Computed values

[r2SCAN on HSE06 geometries] diamond cubic silicon [Fd-3m, cubic], substitutional Cu, charge 0, spin 1/2, about Cs symmetry, nucleus: Si with 3 Si at 2.32 to 2.39 Å and 1 Cu at 2.33 Å, 3.67 Å from the atom with the most spin (remark: not the lowest state that a search found; not HSE06's ground state; may be spin-contaminated; sensitive to the k-mesh; rough, as it's sensitive to the k-mesh; the isotropic part lacks core polarization): isotropic ²⁹Si hyperfine coupling a = 61.8 MHz, axial ²⁹Si hyperfine coupling b (A∥ = a + 2b) = 12.0 MHz